DFT results

Si4O7Te in Cm was studied in r²SCAN+rVV10, where its bulk elastic modulus equals 24 GPa.

Within r2SCAN, PbZrO3 in Pnma is found to have a bulk elastic modulus of 164 GPa. Experimentally, PbZrO3 (orthorhombic perovskite, Pbam) has a bulk modulus of 154 GPa.

Ta2N in P-3m1 was studied in r2SCAN, where its bulk elastic modulus equals 292 GPa. As measured, Ta2N (phase not stated) has a bulk modulus of 360 GPa.

Within r²SCAN+rVV10, CdZn2I5 in C2/m is found to have a bulk elastic modulus of 14 GPa.